First-principles data

Within RPBE on r2SCAN geometries, dissolved Os in cubic ZrN (zirconium nitride) (No. 225) (Δμ_i ≤ 0 and vacancy E_f ≥ 0 as the only bounds on the rich limits, no limits from other compounds) (remark: the same calculation in r2SCAN missed its lab check; this route is in doubt) is found to have an equilibrium activation energy of diffusion by Zr vacancies, from its most stable site (Zr-rich) of 4.96 eV and an equilibrium activation energy of diffusion by Zr vacancies, from its most stable site (N-rich) of 2.19 eV.